Simulation summary

- Y4P2Se3 in P-6m2, #187: TPSS volume 27.0 Å³/atom
- GeSb2Se4 in R3m, #160: rev-vdW-DF2 volume 26.1 Å³/atom
- Sn2SSe3 in P21/m: PET-OMAD-S+D3(BJ) (machine-learned potential) (remark: doubtful: it relaxed to a cell whose proportions differ from the given one's by over 8%) volume 22.9 Å³/atom
- MgZnGe2O6 in R3: DFT-PBEsol volume 9.9 Å³/atom